First-principles data

single gas-phase pair of neutral Se and Cs atoms, pair energy minus the sum of the isolated-atom energies, lowest state found
functional: scalar-relativistic CCSD(T)
remark: not checked against measurements
interatomic potential at 2.2 Å: 0.873 eV
interatomic potential at 2.4 Å: -0.924 eV
interatomic potential at 2.6 Å: -1.826 eV

bare NiSi(010), in the setting Pnma, whose b is the shortest axis, F atom (bonded to C; one of 3 alike) of intact adsorbed CF3COOH, coverage 0.89 per nm²
functional: r²SCAN ΔSCF on r²SCAN+rVV10 geometries
remark: its lab check passed, but had no case like this; the thin slab distorts; the surface is metastable, as it has a lower form; at best metastable, as a reacted form is lower
Fermi-referenced F 1s XPS binding energy calibrated to a single measured peak: 687.75 eV

gaseous Hf(MeCp)(NEt2)3
functional: PBE0-D3(BJ)
dipole moment μ: 0.61 D
E(HOMO): -5.46 eV
computed HOMO–LUMO gap: 5.23 eV
vibrational zero-point energy: 1386.5 kJ mol⁻¹
S°_298: 770 J/(mol K)
harmonic IR peak position of the most intense band: 3118 cm-1

amorphous In-Ga-Zn-O (In:Ga:Zn = 4:1:1), random O atom, defect-free
functional: r²SCAN with half a core hole
remark: such values missed their lab check; a learned potential made the glass
onset energy E_onset of the O K absorption edge at 0.25 Mb (average of 32 site values, 1 eV broadening, calibrated against the measured ZnO peak): 531.75 eV
O K-edge XANES onset energy (minimum across 32 sites, 0.25 Mb cross-section criterion, 1 eV broadening, energy scale aligned with the measured ZnO peak): 530.89 eV
maximum O K-edge absorption onset over 32 sites (cross-section threshold 0.25 Mb, 1 eV broadening, calibrated to the measured ZnO peak): 533.05 eV
standard deviation (1σ) of the O K-edge absorption onset over 32 sites: 0.52 eV
mean E_onset at the O K edge (7 sites bonded to 2 In + 1 Ga, threshold 0.25 Mb, broadening 1 eV, calibrated to expt. ZnO peak): 531.88 eV
site-averaged O K-edge XANES onset energy (3 sites with 2 In, 1 Ga, and 1 Zn nearest neighbors, 0.25 Mb cross-section criterion, 1 eV broadening, energy scale aligned with the measured ZnO peak): 531.81 eV

amorphous GaZnO_x (Ga/Zn = 2/1), O atom (bonded to 3 Ga; 2.68 Å from the defect) at interstitial H (charge -1; as H on metal; nearest metals Ga at 1.7 Å, Ga at 1.8 Å, Ga at 3.2 Å, Ga at 3.3 Å and Ga at 3.6 Å)
functional: HSE06 on r²SCAN geometries
remark: such values missed their lab check; a learned potential made the glass; usually not the lowest form at this charge; includes a lasting rearrangement of the glass
¹⁷O NMR quadrupolar coupling parameter C_Q: 6.09 MHz

V_O defect in the interface region of GeO2 on Ge(001), 0.1 Å from interface 2 in a-GeO2, coordinated by 2 Ge
functional: HSE
remark: one site in one model; a metastable level; this method missed its lab check
ε(-1/-2) − E_VBM, Ge: 0.63 eV
thermodynamic transition level (-1/-2), energy below the conduction band minimum of Ge: 0.03 eV
ε(-1/-2) − E_VBM, a-GeO2: 3.80 eV
Ec − E(-1/-2), amorphous GeO2: 1.38 eV

gaseous CHFBrI, name: bromofluoroiodomethane
functional: ωB97X-D3(BJ)
C–H separation: 1.086 angstrom
C–F separation: 1.353 angstrom
C–Br separation: 1.919 angstrom
C–I separation: 2.120 angstrom
angle between the C–Br and C–F bonds: 110 degrees
angle between the C–Br and C–H bonds: 108 degrees

bare Ru(0001), reaction Hf(OtBu)4 → C16H35HfO4* + H* (by C-H scission; Hf(OtBu)4 = tetrakis(tert-butoxo)hafnium) at a full inhibitor layer of pyridine (bound by pyridine → pyridine*; 2.5 per nm²), less one molecule per cell,, 1.57 nm² cell, gas at 10 Pa
functional: transition-state theory on rev-vdW-DF2//r²SCAN+rVV10
remark: not checked against measurements; assumes that the H is carried off; with estimated vibrations
log10 of the site-normalized net reaction rate in s⁻¹ at 150 °C, with competing channels neglected: -3.0
log10 of the site-normalized net reaction rate in s⁻¹ at 250 °C, with competing channels neglected: -3.5
log10 of the site-normalized net reaction rate in s⁻¹ at 350 °C, with competing channels neglected: -3.9